r²SCAN predicts that a (001)-oriented film of YIr$_{4}$Ga$_{6}$ (~9 Å thick, indexed on the ordered crystal's axes, outermost Ga replaced by Cd) has an E$_{vac}$ − E$_{F}$ of 4.04 eV.